Crystal  Theory  ΔE (vs. R3m phase) [meV atom⁻¹]
3C-silicon carbide  DFT (PBE)  0.43